HISS gives O_i point defect near the interface of a-HfO2 on a-In2O3 (distance to interface 1 = 6.9 Å, in a-In2O3, CN(O) = 2 at q = +2, CN(In) = 4 at q = -2) (remark: one site in one model; its depth differs with its charge; the same calculation in HSE06 missed its lab check) an ε(+2/0) − E_VBM, a-In2O3 of 1.76 eV.
DD-RSH-CAM gives vanadium on the cadmium site in zinc-blende cadmium sulfide (F-43m, No. 216) (remark: this method missed its lab check) a max. stable charge state q of 1 e and a minimum stable charge q_min of 0.00 e.
B3LYP-D4/C-PCM with no outer waters predicts that aqueous [RhCl3(H2O)3] (octahedral, singlet) has a minimum rhodium-to-chlorine bond distance of 2.322 Å, a longest Rh–Cl bond distance of 2.369 Å, a shortest rhodium–water bond length of 2.062 Å and a greatest rhodium–oxygen bond length to an aqua ligand of 2.125 Å.
r2SCAN on r2SCAN+rVV10 geometries gives the reaction Ge-Se + H2O → Ge-OH + H-Se of one molecule with one Ge-Se bond in GeSe2 in the amorphous state (attack on the Ge of an GeSe4 unit at one 2.34 Å bond chosen for a low saddle point, leaving Se shared by 2 Ge with a bridging angle of 103°) (remark: the same calculation in r2SCAN+rVV10 missed its lab check on reaction energies; a learned potential made the glass) a reaction energy ΔE referenced to the isolated molecule and the bare glass, negative if favorable of 0.35 eV.
DFT (r2SCAN) predicts that an O atom (bonded to 2 In and 2 Zn; 2.91 Å from the defect) at interstitial H (charge -1; as H on metal; nearest metals In at 1.8 Å, Zn at 2.7 Å, In at 2.8 Å, Zn at 2.9 Å and Zn at 2.9 Å) in amorphous In-Zn oxide (In:Zn = 1:5) (remark: not checked against measurements; a learned potential made the glass; usually not the lowest form at this charge; includes a lasting rearrangement of the glass; without the cell's charged background, about 0.2 eV higher per unit of positive charge; with the core hole its sign may differ) has an initial-state O 1s core-level shift (CLS) from the mean O binding energy in the defect-free film of 0.11 eV and an initial-state chemical shift of the O 1s XPS binding energy from the same atom's defect-free value of -0.07 eV.
PBEsol on r2SCAN geometries gives Ru-site Ge in amorphous Ru70Ta30 (unweighted average over sites) (remark: the same calculation in r2SCAN missed its lab check; a learned potential made the glass; sites were chosen for an easy hop of the host's atom) a vacancy-hop activation energy relative to Ru self-diffusion (migration barrier difference minus binding energy) of -0.54 eV.
rev-vdW-DF2 gives S diffusion into the Si-terminated (112) surface of tetragonal WSi2 (1.2 S atoms/nm², from the lowest-energy site within 2.15 Å below the surface to the lowest-energy site at a depth of 2.15–4.3 Å) (remark: not checked against measurements; metastable, as a structure with a displaced host atom lies over 1 eV lower; a lower route may have been missed; the saddle leads to a state with a displaced host atom; not the effective barrier, as the route passes a lower minimum that would trap the atom) an ETS − EIS without zero-point energy of 2.21 eV.
HSE06 on r2SCAN geometries gives an O atom (bonded to 2 In and 2 Zn; 2.87 Å from the defect) at interstitial H (charge +1; as a hydroxyl; nearest metals Zn at 2.4 Å, Ga at 2.4 Å, In at 2.4 Å, In at 2.5 Å and Zn at 2.6 Å) in amorphous indium gallium zinc oxide with an atomic ratio of In:Ga:Zn = 5:1:3 (remark: such values missed their lab check; a learned potential made the glass) a ¹⁷O QCC (C_Q) of -0.99 MHz.
DD-PBE0 on HSE06 geometries gives the aluminum–tungsten complex (AlHf–WHf) in monoclinic hafnium oxide (charge -1, spin 1, about C1 symmetry, nucleus: Hf with 7 O at 2.04 to 2.25 Å, 3.45 Å from the atom with the most spin) a Voronoi spin population of the atom of 0.006 electrons.
r2SCAN+rVV10 gives the reaction Si-CH3 + H2S → Si-SH + CH4 of one molecule with one Si-CH3 bond in carbon-doped oxide (SiCOH) with one CH3 per Si (amorphous Si22C22O33H66 model) (one site picked for a low-lying product, d(Si–C) = 1.85 Å, attacked Si bound to 2 O + 2 C, leaving C to 3 H + 1 Si, ∠Si–C–X = 111°, 111°, 112°) (remark: the glass is a bond-switching model) a ΔZPE of the pre-reaction complex (vs. free molecule + bare glass) of 0.08 eV, a ZPE correction to the TS energy (relative to the gas-phase molecule and the empty glass) of 0.00 eV and a vibrational zero-point term in the reaction energy (starting from the free molecule and the gas-free glass, ending with the by-product as free gas) of 0.08 eV.
PBEsol on rescaled r2SCAN geometries gives a freestanding 2.34 nm thick membrane with (110) surface orientation, made of AuAl2 (purple plague) (Fm-3m, No. 225) (11-layer slab at 300 K, current in the [1-10] direction) (remark: not checked against measurements) a width-normalized ballistic conductance of 19.0 G₀/nm, a G_ballistic/A of 0.630 ×10¹⁵ S/m², a ballistic conductance per unit area relative to bulk of 0.878 and a (σ/τ)/(σ/τ)_bulk at equal constant τ of 0.767.
rev-vdW-DF2 gives the reaction cyclo[CCHCHCHCHCH]* → CHCHCHCHCCH* on Cu(111) (remark: not checked against measurements) a ΔE_rxn (species adsorbed separately) of 1.66 eV.
RPBE on r2SCAN geometries gives a recoiling P atom in GaP (F-43m) (bonded to 4 Ga, 144-atom cell at 0 K, kicked along [1 0.08 0.09], 55° from pointing at a bonded neighbour, on a line that passes 1.4 Å from the Ga atom 4.3 Å ahead, one trajectory after a recoil of 15.7 eV) (remark: not checked against measurements) a total formation energy of the relaxed residual defects of 7.14 eV.
RPBE ΔSCF on r2SCAN+rVV10 geometries predicts that a surface O atom (bonded to Ir, and to Si of the adsorbate; 0.8 Å above the adsorbate-free surface's top heavy atom) beside reacted SiMe2Cl2 (split into C2H6ClSi (on Ir and O) and Cl (on Ir)) on Ir(111) surface with a 1/4 ML (2×2) oxygen overlayer in fcc hollow sites (adsorbed at an areal density of 0.98/nm²) (remark: its lab check passed, but had no case like this; other products may be lower) has an O 1s binding energy (referenced to the Fermi level, calibrated to one measured line) of 529.58 eV.
DFT (r2SCAN) gives an O atom (bonded to 3 In and 1 Zn; 3.70 Å from the defect) at interstitial H (charge -1; as a hydroxyl; nearest metals In at 2.5 Å, In at 2.7 Å, In at 2.8 Å, In at 2.8 Å and In at 3.1 Å) in amorphous InZnO_x (In/Zn = 1/1) (remark: not checked against measurements; a learned potential made the glass; it may ionize in a larger cell; metals trap two of the electrons, and in HSE06 such forms are almost never as stable as charge +1; without the cell's charged background, about 0.2 eV higher per unit of positive charge; with the core hole its sign may differ) an initial-state O 1s core-level shift (CLS) from the mean O binding energy in the defect-free film of 0.10 eV and an initial-state chemical shift of the O 1s XPS binding energy from the same atom's defect-free value of -0.08 eV.
RPBE on rescaled rev-vdW-DF2 geometries gives S_Ti defect at a depth of 4.2 Å in Si-terminated C49-TiSi2(021) (a shortest, c intermediate, b longest axis, S relaxes off-site) (remark: the same calculation in rev-vdW-DF2 missed its lab check on pure metals; the real surface would probably be partly covered by its own adatoms) a substitution energy of S for Ti (S referenced to gas-phase H2S minus H2, Ti to solid Ti) of 4.65 eV.
HSE06 (partly with r2SCAN force constants) + T-matrix and Boltzmann transport predicts that As on O's site in alpha-Al2O3 (R-3c) (neutral, 1 unpaired electron, 1e20 defects/cm³, averaged over directions) (remark: the same calculation in r2SCAN missed its lab check; leaves out scattering by the defect's spin or reorientation) has a relative reduction in κph (300 K) of 34 % and an excess thermal resistivity at 300 K of 14 m K/kW.
r2SCAN+rVV10 with HSE06 band edges gives iodine on the antimony site (ISb) in AlSb (aluminum antimonide) (F-43m, No. 216) (each chemical potential set to the energy per atom of the pure element) (remark: not checked against measurements) a formation energy ΔEf with the Fermi level at the center of the bandgap of 1.68 eV and a stable charge state q at midgap EF of 2 e.
DFT (r2SCAN) predicts that an O atom (bonded to 2 Ga and 1 Zn; 2.90 Å from the defect) at an O vacancy holding one H (charge +1; as H on metal; the missing O was bonded to 3 Ga; nearest metals Ga at 1.6 Å, Ga at 2.2 Å, Ga at 2.7 Å, Zn at 3.2 Å and Ga at 3.5 Å) in amorphous GaZnO_x (Ga/Zn = 2/1) (remark: such values missed their lab check; a learned potential made the glass) has a ¹⁷O QCC (C_Q) of 4.42 MHz and an electric field gradient asymmetry parameter of 0.19.
r2SCAN molecular dynamics predicts that the recoil ejection of WH from the surface of initially clean W(110) surface with H at a coverage of 1.2 × 10¹⁴ cm⁻² (outward-normal kick to the whole WH group incl. shared ligands, 10 W-W and 2 H-W bonds to the surface, W 1.10 Å below the highest atom, 0.85 nm² cell, 0 K, single trajectory at 10.74 eV recoil, departing fragment = kicked atoms plus ligands still attached, minus any that broke away) has a maximum restoring force on the departing fragment of 3.91 eV/Å and an upward displacement of the departing fragment at the peak retarding force of 1.75 Å.
HISS predicts that H_i defect in amorphous In-Ge oxide, cation ratio In:Ge = 5:1 (Δμ = 0 relative to ½H2, EF = CBM, sample 2 with 155 atoms) (remark: a learned potential made the glass; the activation energy is too high, to judge by measurements on In-Ga-Zn oxides; corrected for the glass's own relaxation) has an E_f + Em (lowest formation energy, long-range migration barrier), q = +1 of -0.05 eV.
RPBE + harmonic transition-state theory on rescaled r2SCAN geometries and vibrations gives Cl_i migration in MoSi2 (molybdenum disilicide) (I4/mmm, No. 139) (via kick-out of Si by Cl, along [001], the slowest diffusion direction) (remark: not checked against measurements; one saddle of the network is mostly a move of host atoms, with an assumed prefactor; most of the impurity would be trapped at vacancies, so a measured diffusivity would be lower) a log₁₀ D (D in m²/s) at 100 °C of -25.9, a log₁₀ D (D in m²/s) at 400 °C of -16.6, a log₁₀ D (D in m²/s) at 800 °C of -12.4, an Arrhenius activation energy Ea of diffusion at 400 °C of 1.54 eV and a log₁₀ of the diffusivity prefactor in m²/s at 400 °C of -5.0.
DFT (r2SCAN) predicts that an extra Zr atom in amorphous Ru72B28 (relaxed from the largest voids, mean over sites) (remark: a learned potential made the glass) has a Bader effective charge of Zr at its stable site, positive for electron loss of 1.70 e, a Bader atomic volume of Zr in the relaxed resting position of 12.0 Å³, a magnetic moment of Zr at rest of 0 μB and an equilibrium distance between Zr and the closest atom of 2.46 Å.
r2SCAN on HSE06 geometries gives N on O's site next to a vacancy of O in hexagonal La2O3 (P-3m1) (charge 0, spin 1/2, on the O site with 6 La at a mean 2.73 Å and the O site with 4 La at a mean 2.39 Å, about Cs symmetry, nucleus: La with 6 O at 2.30 to 2.73 Å, with the most spin) a Voronoi spin population of the atom of 0.133 electrons.